Computed values

[r²SCAN] Ca3MnCuO5 (space group Imm2): mean distance from Mn to its 4 nearest neighbours = 1.894 Å